First-principles data

Cl5 Cs2 V1 (P4/mmm, tetragonal) by r2SCAN+U → net magnetization 0.00 μ_B/atom
LiClO4 (P-43m) by PBE → net magnetization 0.00 μ_B/atom
triclinic RbNbO3 by r2SCAN → net magnetization 0.00 μ_B/atom
Pt5 Si3 Sr1 (Cmcm, orthorhombic) by r2SCAN → net magnetization 0.00 μ_B/atom
F1 Ge1 La1 Mn1 (P4/nmm, tetragonal) by r2SCAN+rVV10 → net magnetization 0.00 μ_B/atom
Rb1 S2 Sn1 (R-3m, rhombohedral) by r2SCAN (remark: the magnetic order is undecided) → net magnetization 0.04 μ_B/atom
Ca4 O9 U2 (P-3c1, trigonal) by r2SCAN → net magnetization 0.00 μ_B/atom
Al1 Ba1 Fe1 Te4 (Imm2, orthorhombic) by r2SCAN → net magnetization 0.00 μ_B/atom